Simulation summary

Calculations on NNaZn in No. 139 with r2SCAN yield a ΔE vs. competing phases of -17 meV per atom.